| compound | symmetry | case | theory | result |
|---|---|---|---|---|
| Ba₂As | P-3m1 | (10-12) face | DFT-PBE | vacuum work function 2.28 eV |
| CuBS₂ | I-42d | (102) face | r2SCAN+rVV10 | specific surface energy 0.67 J/m² |
| BaCdO₂ | Pnma | - | DFT (r2SCAN) | magnetic moment per atom 0.00 μB per atom |
| Cl–Si–O–Si(O)–H dimers at +1.2% strain | - | - | DFT-PBE | E_strain + E_steric 0.71 eV per dimer |
| Sr₃BiN | Pm-3m | (110) face | r2SCAN+rVV10 | ionization energy 1.91 eV |
| Rh₂AlSi | P4/mmm | - | DFT (r2SCAN) | magnetic moment per atom 0.00 μB per atom |
| Sr₃Pd₁₃Sb₂ | P4/mmm | - | DFT (r2SCAN) | formation energy per atom -0.43 eV atom⁻¹ |
| Li₂EuTe₂ | P-3m1 | face: (0 0 1) | PET-OMat, on slabs that it relaxed and DFT didn't | area-weighted surface energy ⟨γ⟩ from the Wulff construction (MLIP-relaxed slabs, no DFT relaxation) 0.24 J/m²; fraction of the equilibrium crystal shape covered by its dominant {hkl} family, from slabs relaxed only with a machine-learning potential 79 %; equilibrium crystal shape (ECS) flatness with MLFF-only slab relaxation 1.18; equilibrium morphology elongation from slabs optimized solely with a machine-learned force field 1; equilibrium morphology sphericity from slabs optimized solely with a machine learning force field 0.84; {001} facet fraction in the Wulff construction (MLIP-relaxed slabs, no DFT relaxation) 21 % |
| ZnTeO₄ | P2₁/c | - | hybrid DFT (HSE06) | calculated smallest direct band-gap energy Eg,dir 2.51 eV |
| Na₃Bi₄Te₈ | P-3m1 | - | DFT (r2SCAN) | formation energy per atom -0.52 eV atom⁻¹ |
| GaAs containing 10^20.65 Be atoms/cm³, grown at 900 °C and anion richness 0.4 (0 = anion-poor, 1 = anion-rich) | - | - | VASP (PBEsol with hybrid band edges) | log₁₀ of the free-hole density nh in cm⁻³ 20.15; log10(compensating charge concentration [cm^-3]) 20.04; base-10 logarithm of the equilibrium solubility in cm⁻³ 20.05; thermodynamic supersaturation 0.139 eV |
| NaSrRhSi | P4/nmm | - | r2SCAN+rVV10 | magnetic moment per atom 0.00 μB per atom |